| Crystal | Case | Method | Remark | Result |
|---|---|---|---|---|
| amorphous In2O3 (a-In2O3) | O atom (bonded to 3 In at 2.14 to 2.18 Å), pristine, quenched model 1 | DFT-r2SCAN | such values missed their lab check; a learned potential made the glass | nuclear quadrupole coupling constant C_Q of ¹⁷O 4.64 MHz; quadrupolar asymmetry parameter ηQ 0.18 |
| low-density non-crystalline InGaZnO4 (mass density 5.53 g/cm³) | O atom (bonded to 1 Ga and 3 Zn; 3.59 Å from the defect) at an O vacancy holding one H (charge -1; as H on metal; the missing O was bonded to 1 Ga and 2 Zn; nearest metals Zn at 1.8 Å, Zn at 2.5 Å, Ga at 2.7 Å, Zn at 3.4 Å and Ga at 3.8 Å) | DFT-r2SCAN | such values missed their lab check; a learned potential made the glass; metals trap two of the electrons, and in HSE06 such forms are almost never as stable as charge +1 | nuclear quadrupole coupling constant C_Q of ¹⁷O 1.83 MHz; quadrupolar asymmetry parameter ηQ 0.85 |
| amorphous In-Ga-Zn-O (In:Ga:Zn = 1:1:4) | O atom (bonded to 1 Ga and 3 Zn; 2.89 Å from the defect) at interstitial H (charge -1; as H on metal; nearest metals Ga at 1.5 Å, In at 2.3 Å, Zn at 2.5 Å, Zn at 2.5 Å and Zn at 3.1 Å) | HSE06 on r2SCAN geometries | such values missed their lab check; a learned potential made the glass; usually not the lowest form at this charge; includes a lasting rearrangement of the glass | nuclear quadrupole coupling constant C_Q of ¹⁷O -3.36 MHz |
| amorphous In-Ga-Zn-O (In:Ga:Zn = 4:2:3) | O atom (bonded to 2 In and 2 Zn; 3.89 Å from the defect) at interstitial H (charge -1; as H on metal; nearest metals In at 1.9 Å, In at 2.1 Å, In at 3.0 Å, Zn at 3.3 Å and Ga at 3.6 Å) | HSE06 on r2SCAN geometries | such values missed their lab check; a learned potential made the glass; usually not the lowest form at this charge; the sign means little, as η is near 1 | nuclear quadrupole coupling constant C_Q of ¹⁷O 2.08 MHz |
| amorphous In-Ga-Zn-O (In:Ga:Zn = 1:3:6) | O atom (bonded to 4 Zn at 1.91 to 2.21 Å), pristine, quenched model 1 | LAK on r2SCAN geometries | such values missed their lab check; a learned potential made the glass | nuclear quadrupole coupling constant C_Q of ¹⁷O 2.99 MHz |
| amorphous In-Ga-Zn oxide (In:Ga:Zn = 10:1:1) | O atom (of a hydroxyl; neighbours In at 2.10 Å (which has 6 O), In at 2.20 Å (6 O), In at 2.27 Å (6 O); H at 1.037 Å; 1.04 Å from the defect) at interstitial H (charge +1; as a hydroxyl; nearest metals In at 2.5 Å, In at 2.6 Å, In at 2.8 Å, In at 2.9 Å and In at 2.9 Å) | HSE06 on r2SCAN geometries | such values missed their lab check; a learned potential made the glass; the structure isn't a minimum in HSE06; includes a lasting rearrangement of the glass | nuclear quadrupole coupling constant C_Q of ¹⁷O 4.18 MHz; quadrupolar asymmetry parameter ηQ 0.32 |
| amorphous In-Ga-Zn-O (In:Ga:Zn = 3:2:1) | O atom (bonded to 1 In, 1 Ga and 1 Zn; 3.62 Å from the defect) at an O vacancy holding two H (charge 0; as two H on metals; the missing O was bonded to 2 In and 1 Zn; nearest metals In at 2.0 Å, Zn at 2.3 Å, In at 2.4 Å, Ga at 2.8 Å and Ga at 3.4 Å) | LAK on r2SCAN geometries | such values missed their lab check; a learned potential made the glass | nuclear quadrupole coupling constant C_Q of ¹⁷O 3.17 MHz |
| amorphous In-Ga-Zn-O (In:Ga:Zn = 5:1:3) | O atom (bonded to 2 In and 2 Zn; 3.30 Å from the defect) at an O vacancy (charge +2; the missing O was bonded to 2 In and 1 Zn; nearest metals Zn at 2.2 Å, In at 2.3 Å, In at 2.7 Å, Zn at 3.2 Å and In at 3.3 Å) | HSE06 on r2SCAN geometries | such values missed their lab check; a learned potential made the glass | nuclear quadrupole coupling constant C_Q of ¹⁷O 5.54 MHz |
| amorphous Ga-Zn oxide (Ga:Zn = 5:1) | O atom (bonded to 1 Ga and 2 Zn; to 1 Ga and 3 Zn without the defect; 1.61 Å from the defect) at interstitial H (charge +1; as a hydroxyl; nearest metals Zn at 2.4 Å, Ga at 2.6 Å, Ga at 2.6 Å, Zn at 2.8 Å and Zn at 2.8 Å) | LAK on r2SCAN geometries | such values missed their lab check; a learned potential made the glass | nuclear quadrupole coupling constant C_Q of ¹⁷O -2.90 MHz |
| amorphous In-Ga-Zn-O (In:Ga:Zn = 2:1:1) | O atom (bonded to 1 In, 1 Ga and 2 Zn; 2.74 Å from the defect) at interstitial H (charge -1; as H on metal; nearest metals Zn at 1.6 Å, Ga at 1.8 Å, In at 3.0 Å, In at 3.2 Å and Zn at 3.3 Å) | DFT-r2SCAN | such values missed their lab check; a learned potential made the glass; usually not the lowest form at this charge | nuclear quadrupole coupling constant C_Q of ¹⁷O 2.52 MHz; quadrupolar asymmetry parameter ηQ 0.79 |
| indium gallium oxide (amorphous, 3 In per 1 Ga) | O atom (bonded to 1 In and 2 Ga at 1.86 to 2.14 Å), pristine, quenched model 2 | HSE06 on r2SCAN geometries | such values missed their lab check; a learned potential made the glass | nuclear quadrupole coupling constant C_Q of ¹⁷O 6.65 MHz |
| amorphous In-Ga-Zn-O (In:Ga:Zn = 1:4:1) | O atom (bonded to 1 In and 2 Ga; 2.78 Å from the defect) at an O vacancy holding two H (charge 0; as two H on metals; the missing O was bonded to 1 In and 2 Ga; nearest metals Ga at 2.1 Å, Ga at 2.4 Å, In at 2.5 Å, Ga at 2.9 Å and Ga at 3.3 Å) | LAK on r2SCAN geometries | such values missed their lab check; a learned potential made the glass | nuclear quadrupole coupling constant C_Q of ¹⁷O 5.03 MHz |
| indium zinc oxide (amorphous, 1 In per 3 Zn) | O atom (of a hydroxyl; neighbours In at 2.25 Å (which has 5 O), In at 2.27 Å (6 O), In at 2.34 Å (6 O); H at 0.994 Å; 0.99 Å from the defect) at interstitial H (charge -1; as a hydroxyl; nearest metals Zn at 2.6 Å, In at 2.7 Å, In at 2.8 Å, Zn at 2.9 Å and Zn at 2.9 Å) | DFT-r2SCAN | such values missed their lab check; a learned potential made the glass; it may ionize in a larger cell; metals trap two of the electrons, and in HSE06 such forms are almost never as stable as charge +1 | nuclear quadrupole coupling constant C_Q of ¹⁷O -4.84 MHz; quadrupolar asymmetry parameter ηQ 0.46 |
| amorphous In-Ga-Zn oxide (In:Ga:Zn = 1:1:2) | O atom (bonded to 1 In, 1 Ga and 2 Zn at 1.91 to 2.21 Å), defect-free, quenched sample 1 | DFT-r2SCAN | such values missed their lab check; a learned potential made the glass; the sign means little, as η is near 1 | nuclear quadrupole coupling constant C_Q of ¹⁷O -2.03 MHz; quadrupolar asymmetry parameter ηQ 0.91 |
| amorphous In-Ga-Zn-O (In:Ga:Zn = 1:3:2) | O atom (bonded to 2 Ga and 1 Zn; 2.72 Å from the defect) at an O vacancy (charge 0; the missing O was bonded to 2 In, 1 Ga and 1 Zn; nearest metals In at 1.8 Å, In at 1.9 Å, Ga at 2.2 Å, Zn at 2.5 Å and Ga at 3.6 Å) | DFT-r2SCAN | such values missed their lab check; a learned potential made the glass | nuclear quadrupole coupling constant C_Q of ¹⁷O -3.33 MHz; quadrupolar asymmetry parameter ηQ 0.81 |
| gallium zinc oxide (amorphous, 1 Ga per 1 Zn) | O atom (bonded to 1 Ga and 3 Zn at 1.95 to 2.15 Å), pristine, quenched model 1 | LAK on r2SCAN geometries | such values missed their lab check; a learned potential made the glass | nuclear quadrupole coupling constant C_Q of ¹⁷O -1.79 MHz |